DFT results

1. Bi3SbTe6 in R-3m, No. 166, external pressure of 2 GPa: r2SCAN+rVV10 volume change -5.302 %
2. C12H4Cl4S4 in P2_1/c, No. 14, external pressure of 2 GPa: DD-RSH-CAM calculated electronic band gap 4.2 eV
3. VWSTe3 in P3m1, No. 156, ferromagnetic (0001) planes stacked antiferromagnetically: MGGAC density of states within about 0.4 eV of the Fermi energy 0.217 states/eV per atom, largest single-site spin moment (m_max) 1.236 μ_B
4. SbS2H in R3m: LDA density of states within about 0.2 eV of the Fermi energy 0.651 states/eV per atom, average band velocity magnitude at E_F 4.506 10⁵ m/s